Relaxed structures from a DFT study of an In vacancy near the interface of Al2O3 on cation-terminated In0.5Ga0.5As(001)

They can include metastable forms and reference structures, such as a clean host or a free molecule. Learned potentials proposed many of the starting structures, and made any amorphous part.

A periodic cell (Al58As48Ga28H2In27O98, charge -1), relaxed in HSE06:
261
Lattice="11.849 0 0 0 11.7451 0 0.4268 0.5867 31.418" pbc="T T T"
In 0.491 0.054 0.081
Ga 9.044 3.124 0.099
O 0.622 4.043 0.074
In 6.472 5.629 0.069
O 7.866 10.583 0.145
In 11.302 6.602 0.298
In 6.152 0.055 0.515
Ga 2.908 9.116 0.84
Ga 8.977 9.289 0.881
H 2.841 2.107 1.062
As 4.42 4.555 1.389
As 7.69 1.785 1.698
As 10.149 4.729 1.722
As 1.556 7.39 1.781
As 7.561 7.468 1.766
As 1.696 1.542 1.878
Ga 0.511 3.693 1.926
As 10.584 10.771 1.902
As 4.413 10.592 2.01
In 5.995 3.323 3.045
Ga 3.237 5.984 3.079
Ga 9.153 0.445 3.302
Ga 8.854 6.096 3.348
In 6.042 8.967 3.291
In 0.14 9.066 3.275
Ga 3.05 0.256 3.508
As 1.626 4.513 4.278
As 10.558 2.047 4.498
As 7.693 10.554 4.603
As 4.539 1.786 4.679
As 4.367 7.557 4.678
As 10.335 7.583 4.682
As 7.544 4.588 4.757
As 1.659 10.5 4.841
In 0.156 5.999 5.932
Ga 2.979 3.183 5.972
In 6.082 0.224 6.116
In 11.815 0.378 6.06
Ga 9.051 3.123 6.094
Ga 8.978 9.08 6.126
In 5.972 6.113 6.16
Ga 3.052 9.013 6.202
As 1.677 1.73 7.549
As 10.379 4.658 7.55
As 7.64 1.711 7.609
As 4.334 4.622 7.551
As 1.646 7.501 7.56
As 7.6 7.604 7.593
As 4.449 10.521 7.599
As 10.341 10.553 7.584
Ga 3.05 0.263 9.015
In 5.989 3.186 9.008
In 11.943 3.188 9.04
Ga 3.03 6.091 9.043
Ga 9.009 6.127 9.008
In 11.92 9.031 9.004
Ga 8.978 0.236 9.074
In 6.014 9.054 9.086
As 4.413 1.723 10.516
As 10.36 1.707 10.541
As 1.658 4.671 10.543
As 7.611 4.671 10.483
As 4.415 7.543 10.528
As 10.35 7.573 10.532
As 1.659 10.522 10.479
As 7.613 10.517 10.558
Ga 3.005 9.025 11.921
In 11.944 0.226 12.016
In 6.041 0.29 11.989
Ga 3.037 3.202 11.96
Ga 8.982 3.211 11.957
In 6.05 6.118 12.019
In 11.938 6.131 12.046
Ga 8.967 9.017 11.994
As 4.393 10.492 13.332
As 1.655 1.789 13.454
As 7.622 1.797 13.462
As 4.421 4.637 13.458
As 10.352 4.631 13.511
As 1.665 7.632 13.523
As 7.646 7.564 13.546
As 10.322 10.471 13.468
Ga 3.074 11.999 14.738
Ga 3.058 6.106 14.905
In 5.987 9.123 14.861
Ga 8.988 12.019 14.859
In 5.971 3.181 14.982
Ga 9.015 6.051 15.039
In 11.813 8.988 15.035
In 11.93 3.205 15.057
As 1.601 10.694 16.21
As 4.502 1.467 16.329
As 7.454 10.746 16.289
As 4.501 7.554 16.36
As 10.362 1.586 16.466
As 7.633 4.535 16.515
As 1.763 4.692 16.467
As 10.389 7.429 16.655
Ga 2.901 9.042 17.403
Ga 8.756 9.094 17.483
Ga 3.071 2.905 17.634
In 6.408 6.434 17.791
In 0.41 0.504 17.993
Ga 8.862 2.808 17.99
O 1.535 7.988 18.158
In 6.089 0.384 18.266
In 0.499 6.179 18.283
O 7.381 8.146 18.384
O 1.619 2.122 18.592
O 7.839 1.489 18.928
O 4.332 3.328 18.956
H 9.638 3.687 19.012
O 2.843 10.003 19.087
O 8.767 10.144 19.107
O 3.384 6.015 19.524
O 4.363 0.696 19.608
Al 1.38 8.973 19.591
Al 7.239 9.284 19.749
O 5.752 10.248 19.671
O 0.729 4.622 19.758
Al 4.587 4.831 19.802
O 6.077 5.824 19.788
O 11.542 9.348 19.852
O 11.651 11.775 19.917
Al 1.171 2.959 20.078
Al 10.207 10.63 20.118
Al 4.064 10.783 20.143
O 11.811 6.96 20.462
Al 4.399 2.243 20.587
Al 8.028 1.478 20.751
O 11.492 2.499 20.84
O 6.295 2.215 20.907
Al 3.119 6.804 21.007
O 2.297 8.315 20.952
O 9.59 0.483 21.106
O 2.618 2.932 21.1
Al 0.475 5.514 21.241
O 7.218 8.199 21.189
Al 11.039 8.338 21.336
O 4.77 4.023 21.39
Al 6.22 6.704 21.357
O 9.614 9.518 21.389
O 8.595 3.093 21.505
Al 11.453 0.828 21.603
O 3.213 10.625 21.795
Al 6.737 3.687 21.92
O 7.372 11.945 21.938
Al 10.321 3.281 21.958
O 2.137 5.654 21.99
O 4.576 6.92 21.988
O 4.332 1.195 22.185
O 10.979 4.912 22.231
O 1.268 0.929 22.391
Al 3.089 4.084 22.449
O 6.956 5.437 22.361
O 9.928 7.388 22.473
Al 8.525 8.545 22.487
O 0.37 9.04 22.524
Al 2.185 9.25 22.465
Al 6.01 1.091 22.633
Al 9.014 11.5 22.803
Al 2.892 12.109 22.829
O 10.9 11.428 22.987
O 11.029 2.348 23.285
O 6.557 2.691 23.365
Al 10.305 6.028 23.497
O 1.632 3.749 23.627
O 2.907 8.098 23.626
O 8.581 9.962 23.646
O 4.179 4.756 23.713
Al 1.044 2.067 23.791
Al 3.833 6.562 23.817
O 7.633 7.691 23.832
Al 11.834 10.222 23.803
O 8.89 1.153 23.962
Al 7.295 5.992 24.052
O 1.819 10.329 24.054
O 8.973 5.183 24.253
O 6.209 0.465 24.402
O 2.818 1.283 24.371
O 11.775 6.354 24.449
Al 7.383 1.77 24.596
Al 1.208 5.108 24.749
O 5.306 6.828 24.736
Al 10.33 1.718 24.947
Al 2.417 8.973 25.087
Al 8.196 8.955 25.086
O 12.109 1.463 25.242
O 11.049 9.565 25.226
Al 5.055 4.66 25.265
O 6.814 4.792 25.252
O 2.651 5.953 25.258
O 6.373 9.569 25.399
O 9.504 7.579 25.556
Al 8.563 4.159 25.74
Al 11.42 7.769 25.709
O 10.279 3.395 25.839
Al 3.703 1.484 25.903
Al 5.419 8.177 25.9
Al 6.106 11.248 25.901
O 7.885 2.527 26.039
O 4.635 3.043 26.003
O 1.262 8.314 26.205
O 3.744 8.77 26.203
O 9.774 0.522 26.31
O 1.064 4.324 26.34
O 4.604 11.853 26.573
O 8.614 9.729 26.666
Al 10.312 10.522 26.684
Al 0.755 1.066 26.847
O 4.541 5.38 26.911
Al 2.637 5.131 27.045
O 12.133 11.184 27.04
O 2.403 1.525 27.142
O 11.154 6.555 27.061
Al 9.389 6.675 27.063
O 6.594 7.487 27.075
Al 11.465 3.69 27.156
O 6.967 12.093 27.247
O 8.711 5.083 27.268
Al 8.482 1.32 27.404
Al 2.63 8.11 27.593
Al 4.857 3.696 27.769
O 11.57 2.075 27.887
O 1.932 6.482 27.999
Al 7.646 8.873 28.017
Al 5.62 6.361 28.138
O 3.117 3.851 28.245
O 10.844 9.477 28.189
O 4.193 7.58 28.393
O 6.067 9.72 28.412
Al 5.423 12.17 28.398
O 8.716 2.717 28.52
O 6.256 4.652 28.489
Al 12.12 6.229 28.471
O 8.877 7.511 28.454
O 4.902 2.148 28.556
Al 0.407 10.408 28.585
Al 7.992 4.265 28.742
O 2 9.539 28.66
Al 3.059 2.002 28.784
O 11.837 4.507 28.763
O 9.26 12.117 28.877
O 3.706 11.936 29.151
Al 10.652 1.373 29.265
Al 9.995 8.521 29.448
Al 5.224 8.579 29.419
O 8.454 9.562 29.474
O 11.433 7.224 29.677
O 11.832 11.761 29.696
O 6.208 7.138 29.753
Al 3.055 10.484 29.751
Al 8.081 11.201 29.807
O 6.513 12.044 29.871
O 1.749 2.212 29.992
Al 0.616 3.562 30.189
O 8.317 4.773 30.445
O 10.862 2.651 30.579
O 4.207 9.393 30.564
O 10.435 8.855 31.161
O 2.156 10.747 31.228

A periodic cell (Al58As48Ga28H2In27O98, charge -2, net moment 1 μB), relaxed in HSE06:
261
Lattice="11.849 0 0 0 11.7451 0 0.4268 0.5867 31.418" pbc="T T T"
In 6.514 5.677 0.058
In 0.493 0.106 0.174
Ga 9.128 3.264 0.153
O 7.885 10.607 0.159
Ga 2.679 3.374 0.332
In 11.271 6.584 0.331
In 6.165 0.091 0.512
Ga 2.912 9.145 0.891
Ga 8.966 9.292 0.904
As 4.414 4.772 1.563
As 7.7 1.831 1.675
As 10.467 4.588 1.768
As 1.541 7.423 1.809
As 7.541 7.471 1.795
As 1.713 1.71 1.937
As 10.567 10.769 1.942
As 4.429 10.638 2.023
In 5.966 3.257 3.084
Ga 8.976 5.99 3.172
Ga 9.143 0.479 3.315
Ga 3.015 6 3.28
In 6.014 8.975 3.32
In 0.134 9.077 3.326
Ga 3.039 0.34 3.478
As 1.564 4.331 4.407
As 10.579 2.068 4.505
As 7.705 10.546 4.615
As 7.575 4.614 4.69
As 10.347 7.52 4.669
As 4.346 7.567 4.73
As 4.524 1.801 4.757
As 1.688 10.538 4.84
In 0.195 5.962 5.964
In 6.1 0.224 6.127
In 11.844 0.406 6.067
Ga 9.047 3.139 6.079
Ga 3.023 3.283 6.086
In 6.018 6.119 6.14
Ga 9.018 9.051 6.107
Ga 3.053 9.049 6.233
As 1.708 1.743 7.591
As 7.656 1.719 7.622
As 4.425 4.662 7.628
As 10.367 4.667 7.575
As 1.655 7.52 7.589
As 7.622 7.612 7.604
As 4.46 10.544 7.633
As 10.365 10.554 7.579
Ga 3.058 0.278 9.049
In 11.949 3.197 9.047
Ga 9.02 6.137 9.028
In 11.934 9.049 9.02
Ga 9.003 0.24 9.068
In 6.039 3.191 9.056
Ga 3.062 6.125 9.064
In 6.032 9.063 9.09
As 4.432 1.738 10.547
As 7.641 4.686 10.53
As 1.674 10.53 10.512
As 10.373 1.715 10.559
As 1.675 4.688 10.55
As 4.438 7.569 10.561
As 10.363 7.59 10.553
As 7.632 10.528 10.569
Ga 3.022 9.041 11.946
In 11.958 0.241 12.032
In 6.062 0.3 12.001
Ga 3.049 3.221 11.971
Ga 9.009 3.221 11.982
In 6.066 6.132 12.04
Ga 8.982 9.033 12.008
In 11.957 6.144 12.052
As 4.412 10.51 13.355
As 1.67 1.806 13.473
As 7.64 1.808 13.483
As 10.376 4.647 13.534
As 4.432 4.654 13.478
As 1.679 7.644 13.544
As 10.334 10.487 13.489
As 7.663 7.579 13.569
Ga 3.088 12.015 14.751
Ga 9.003 0.289 14.878
Ga 3.07 6.121 14.921
In 6.002 9.137 14.876
In 5.985 3.195 14.99
In 11.826 9.001 15.047
In 11.948 3.219 15.073
Ga 9.032 6.066 15.052
As 1.612 10.71 16.225
As 4.515 1.486 16.342
As 7.469 10.76 16.307
As 4.513 7.571 16.377
As 10.376 1.603 16.485
As 7.646 4.55 16.527
As 1.776 4.709 16.485
As 10.403 7.444 16.674
Ga 2.911 9.058 17.416
Ga 8.771 9.108 17.498
Ga 3.081 2.922 17.643
In 6.421 6.451 17.8
In 0.421 0.519 18.007
Ga 8.875 2.829 18
O 1.547 8.004 18.174
In 6.101 0.403 18.271
In 0.507 6.196 18.296
O 7.395 8.161 18.398
O 1.631 2.138 18.603
O 7.854 1.505 18.936
O 4.344 3.345 18.966
H 9.646 3.707 19.029
O 2.852 10.021 19.102
O 8.778 10.16 19.122
O 3.39 6.029 19.536
O 4.373 0.712 19.616
Al 1.39 8.992 19.603
O 5.759 10.26 19.684
O 0.737 4.638 19.773
Al 4.596 4.848 19.811
O 6.084 5.842 19.797
Al 7.249 9.301 19.76
O 11.551 9.362 19.865
O 11.667 11.789 19.935
Al 1.18 2.975 20.088
Al 10.22 10.648 20.132
Al 4.075 10.8 20.155
O 11.817 6.975 20.478
Al 4.409 2.259 20.593
Al 8.041 1.492 20.756
O 11.501 2.515 20.847
O 6.307 2.229 20.91
Al 3.125 6.821 21.017
O 2.302 8.332 20.965
O 9.603 0.498 21.115
O 2.629 2.948 21.106
O 7.227 8.215 21.198
Al 0.48 5.529 21.256
O 4.782 4.036 21.396
Al 6.227 6.721 21.367
Al 11.048 8.353 21.35
O 9.624 9.535 21.403
O 8.606 3.107 21.511
Al 11.462 0.847 21.623
O 3.224 10.64 21.807
Al 6.744 3.7 21.926
O 7.382 11.952 21.932
Al 10.331 3.294 21.97
O 2.144 5.671 22.001
O 4.583 6.939 21.994
O 4.343 1.208 22.189
O 10.985 4.925 22.247
O 1.281 0.942 22.399
O 6.963 5.45 22.366
Al 3.095 4.098 22.457
O 9.934 7.401 22.48
Al 8.532 8.558 22.496
O 0.377 9.053 22.539
Al 2.192 9.267 22.479
Al 6.023 1.101 22.631
Al 9.024 11.506 22.807
Al 2.904 12.126 22.837
O 10.91 11.437 22.997
O 11.042 2.347 23.286
O 6.568 2.7 23.366
Al 10.307 6.045 23.513
O 1.636 3.761 23.625
O 2.917 8.118 23.637
O 4.186 4.774 23.713
O 8.587 9.972 23.655
Al 1.061 2.075 23.807
Al 3.832 6.577 23.828
O 7.637 7.701 23.834
Al 11.841 10.235 23.82
O 8.898 1.162 23.959
Al 7.301 6.003 24.058
O 1.826 10.345 24.067
O 8.975 5.193 24.259
O 6.225 0.468 24.389
O 2.827 1.301 24.375
O 11.779 6.37 24.459
Al 7.392 1.776 24.596
Al 1.211 5.121 24.749
O 5.307 6.842 24.743
Al 10.336 1.718 24.952
Al 2.426 8.99 25.101
Al 8.202 8.962 25.095
O 11.053 9.582 25.242
O 12.117 1.467 25.253
Al 5.056 4.678 25.269
O 6.815 4.807 25.256
O 2.651 5.966 25.253
O 6.381 9.571 25.395
O 9.505 7.589 25.559
Al 11.425 7.789 25.726
O 10.275 3.4 25.827
Al 8.559 4.17 25.751
Al 3.72 1.49 25.912
Al 5.419 8.19 25.909
Al 6.12 11.252 25.888
O 7.886 2.536 26.035
O 4.639 3.059 25.985
O 1.267 8.337 26.216
O 3.748 8.78 26.218
O 9.775 0.532 26.312
O 1.066 4.324 26.328
O 4.613 11.84 26.546
O 8.617 9.737 26.674
Al 10.315 10.538 26.708
Al 0.769 1.073 26.863
O 4.535 5.393 26.912
Al 2.635 5.131 27.049
O 2.421 1.513 27.145
Al 11.458 3.691 27.137
O 11.157 6.592 27.075
Al 9.393 6.693 27.077
O 6.585 7.503 27.089
O 12.13 11.199 27.076
O 6.985 12.086 27.233
O 8.709 5.102 27.272
Al 8.486 1.338 27.417
Al 2.623 8.126 27.614
Al 4.861 3.696 27.763
O 11.573 2.083 27.89
O 1.929 6.488 27.989
Al 7.639 8.896 28.029
Al 5.605 6.377 28.148
O 3.119 3.838 28.231
O 10.841 9.49 28.207
O 4.181 7.592 28.411
O 6.049 9.741 28.415
Al 5.451 12.138 28.394
O 4.927 2.121 28.484
O 8.663 2.74 28.514
O 6.24 4.672 28.497
Al 12.122 6.241 28.489
O 8.868 7.528 28.466
Al 0.4 10.422 28.628
O 11.791 4.521 28.713
O 1.996 9.554 28.694
Al 3.1 1.972 28.798
Al 7.978 4.291 28.76
O 9.287 12.152 28.887
O 3.742 11.921 29.154
Al 10.701 1.372 29.306
Al 5.209 8.602 29.434
Al 9.994 8.528 29.465
O 8.454 9.589 29.475
O 11.439 7.243 29.689
O 6.195 7.158 29.758
Al 3.049 10.504 29.794
Al 8.115 11.232 29.826
O 11.829 11.749 29.759
O 1.721 2.122 29.932
O 6.542 12.057 29.866
Al 0.666 3.546 30.068
O 8.306 4.819 30.456
O 10.915 2.697 30.567
O 4.198 9.402 30.593
H 4.08 3.154 30.801
O 1.546 4.667 31.058
O 10.409 8.845 31.182
O 2.173 10.799 31.277

A periodic cell (Al58As48Ga28H2In27O98, charge -3), relaxed in HSE06:
261
Lattice="11.849 0 0 0 11.7451 0 0.4268 0.5867 31.418" pbc="T T T"
In 6.464 5.646 0.078
In 0.613 0.128 0.212
Ga 9.116 3.257 0.157
O 7.894 10.599 0.161
In 11.266 6.575 0.341
Ga 2.587 3.171 0.409
In 6.164 0.072 0.515
Ga 2.928 9.115 0.887
Ga 8.963 9.279 0.928
As 4.373 4.691 1.551
As 7.692 1.823 1.679
As 10.45 4.586 1.778
As 1.53 7.416 1.817
As 7.517 7.462 1.79
As 10.568 10.761 1.931
As 4.441 10.61 2.016
As 1.389 1.804 2.082
In 5.952 3.249 3.096
Ga 8.95 5.989 3.159
Ga 2.95 0.4 3.28
Ga 9.157 0.472 3.306
Ga 3.004 5.966 3.258
In 6.008 8.966 3.323
In 0.117 9.081 3.336
As 1.522 4.348 4.424
As 10.553 2.094 4.518
As 7.691 10.554 4.617
As 4.461 1.767 4.699
As 7.557 4.615 4.696
As 10.324 7.518 4.672
As 4.322 7.558 4.719
As 1.707 10.562 4.786
In 11.85 0.401 6.019
In 0.18 5.98 5.972
In 6.051 0.231 6.089
Ga 9.008 3.126 6.085
Ga 3.006 3.268 6.051
In 5.993 6.121 6.127
Ga 9.001 9.057 6.096
Ga 3.025 9.062 6.198
As 1.691 1.739 7.581
As 7.608 1.71 7.621
As 4.4 4.657 7.614
As 10.342 4.669 7.575
As 1.64 7.541 7.59
As 7.604 7.612 7.599
As 4.437 10.542 7.622
As 10.356 10.568 7.563
Ga 8.98 0.24 9.046
Ga 3.04 0.277 9.032
In 6.011 3.196 9.048
In 11.931 3.196 9.026
Ga 3.043 6.126 9.044
Ga 9.001 6.139 9.019
In 11.915 9.063 9.009
In 6.013 9.066 9.073
As 4.41 1.738 10.545
As 10.352 1.716 10.548
As 1.658 4.686 10.54
As 7.622 4.686 10.527
As 10.347 7.596 10.548
As 1.657 10.535 10.513
As 4.421 7.569 10.553
As 7.616 10.526 10.56
Ga 3.007 9.041 11.935
In 11.939 0.246 12.02
In 6.048 0.302 11.985
Ga 3.03 3.223 11.961
Ga 8.994 3.221 11.97
In 6.049 6.135 12.029
In 11.942 6.146 12.035
Ga 8.966 9.035 11.998
As 4.399 10.51 13.347
As 1.654 1.806 13.469
As 7.628 1.807 13.476
As 10.364 4.649 13.527
As 4.417 4.655 13.473
As 1.666 7.641 13.539
As 10.319 10.489 13.485
As 7.65 7.578 13.565
Ga 3.075 12.016 14.741
Ga 8.99 0.291 14.872
Ga 3.056 6.12 14.914
In 5.99 9.137 14.865
In 5.972 3.195 14.978
Ga 9.02 6.065 15.043
In 11.813 9 15.034
In 11.937 3.223 15.064
As 1.601 10.707 16.218
As 4.505 1.484 16.335
As 7.459 10.756 16.303
As 4.505 7.57 16.37
As 10.367 1.605 16.481
As 7.634 4.547 16.521
As 1.766 4.707 16.484
As 10.394 7.441 16.668
Ga 2.904 9.057 17.405
Ga 8.764 9.105 17.491
Ga 3.076 2.921 17.638
In 6.412 6.449 17.793
In 0.413 0.519 17.998
Ga 8.866 2.832 17.994
O 1.544 8 18.169
In 6.098 0.402 18.26
In 0.497 6.193 18.293
O 7.391 8.156 18.394
O 1.627 2.133 18.6
O 7.852 1.502 18.93
O 4.343 3.339 18.961
H 9.634 3.711 19.025
O 2.851 10.018 19.094
O 8.777 10.156 19.116
O 3.39 6.021 19.529
O 4.375 0.706 19.61
Al 1.392 8.99 19.596
O 5.756 10.25 19.683
O 0.732 4.632 19.771
Al 4.597 4.84 19.807
O 6.085 5.834 19.792
Al 7.247 9.295 19.756
O 11.553 9.357 19.861
O 11.667 11.784 19.928
Al 1.178 2.969 20.085
Al 10.221 10.642 20.126
Al 4.076 10.794 20.148
O 11.813 6.966 20.471
Al 4.41 2.253 20.589
Al 8.04 1.486 20.75
O 11.499 2.509 20.846
O 6.307 2.225 20.903
Al 3.123 6.811 21.012
O 2.302 8.324 20.956
O 9.602 0.491 21.107
O 2.628 2.941 21.101
O 7.228 8.206 21.192
Al 0.474 5.521 21.255
Al 11.05 8.347 21.346
O 4.78 4.028 21.391
Al 6.228 6.712 21.363
O 9.624 9.526 21.393
O 8.607 3.099 21.51
Al 11.464 0.841 21.618
O 3.224 10.632 21.797
Al 6.746 3.692 21.925
O 7.382 11.943 21.922
Al 10.331 3.287 21.974
O 2.14 5.662 21.993
O 4.582 6.929 21.983
O 4.344 1.197 22.182
O 10.98 4.919 22.247
O 1.282 0.936 22.393
O 6.959 5.443 22.365
Al 3.093 4.091 22.452
O 9.939 7.395 22.474
Al 8.535 8.549 22.49
O 0.381 9.045 22.534
Al 2.194 9.259 22.47
Al 6.023 1.088 22.628
Al 9.028 11.497 22.799
Al 2.904 12.115 22.833
O 10.915 11.424 22.981
O 11.045 2.338 23.285
O 6.568 2.688 23.36
Al 10.3 6.043 23.519
O 1.637 3.752 23.619
O 2.923 8.112 23.625
O 8.594 9.964 23.645
O 4.189 4.765 23.707
Al 1.064 2.064 23.808
Al 3.838 6.57 23.83
O 7.649 7.694 23.828
Al 11.846 10.228 23.816
O 8.906 1.149 23.947
Al 7.283 6.003 24.064
O 1.833 10.34 24.054
O 8.967 5.189 24.258
O 2.829 1.292 24.369
O 6.233 12.198 24.378
O 11.78 6.363 24.453
Al 7.4 1.761 24.587
Al 1.211 5.115 24.744
O 5.328 6.846 24.717
Al 10.335 1.711 24.959
Al 2.435 8.983 25.09
Al 8.214 8.955 25.09
O 2.651 5.967 25.236
O 11.061 9.578 25.238
O 12.119 1.452 25.251
Al 5.059 4.641 25.259
O 6.812 4.791 25.251
O 6.394 9.562 25.383
O 9.516 7.579 25.55
Al 11.433 7.784 25.724
O 10.284 3.398 25.823
Al 8.561 4.163 25.752
Al 3.723 1.47 25.91
Al 5.432 8.183 25.902
Al 6.128 11.24 25.884
O 7.904 2.525 26.014
O 4.649 3.032 25.971
O 1.276 8.332 26.202
O 3.758 8.769 26.2
O 9.777 0.522 26.307
O 1.074 4.314 26.319
O 4.615 11.817 26.53
O 8.629 9.729 26.665
Al 10.326 10.533 26.715
Al 0.774 1.064 26.867
O 4.538 5.379 26.883
Al 2.642 5.122 27.045
O 2.428 1.501 27.137
Al 11.466 3.68 27.137
O 11.166 6.592 27.073
Al 9.401 6.688 27.075
O 6.599 7.487 27.071
O 12.136 11.189 27.081
O 6.993 12.076 27.221
O 8.71 5.101 27.27
Al 8.491 1.332 27.423
Al 2.632 8.117 27.604
Al 4.868 3.683 27.753
O 11.565 2.068 27.882
O 1.933 6.481 27.976
Al 7.65 8.894 28.024
Al 5.612 6.368 28.136
O 3.133 3.829 28.213
O 10.852 9.483 28.208
O 4.193 7.578 28.387
O 6.052 9.723 28.389
Al 5.464 12.126 28.396
O 4.935 2.105 28.461
O 8.595 2.735 28.499
O 6.231 4.669 28.485
Al 12.128 6.236 28.492
O 8.876 7.529 28.459
Al 0.416 10.411 28.638
O 11.791 4.517 28.701
O 2.014 9.54 28.676
Al 3.109 1.971 28.797
Al 7.965 4.293 28.765
O 9.314 12.16 28.892
O 3.754 11.908 29.15
Al 10.755 1.336 29.333
Al 5.221 8.584 29.42
Al 9.998 8.525 29.47
O 8.463 9.597 29.458
O 6.205 7.144 29.744
O 11.448 7.242 29.689
Al 3.067 10.484 29.788
Al 8.141 11.238 29.834
O 11.87 11.724 29.78
O 1.699 2.115 29.875
O 6.559 12.045 29.855
Al 0.65 3.537 30.068
O 10.897 2.699 30.547
O 8.292 4.814 30.456
O 4.213 9.375 30.577
H 4.042 3.073 30.821
O 1.542 4.626 31.061
O 10.392 8.828 31.188
O 2.187 10.755 31.265
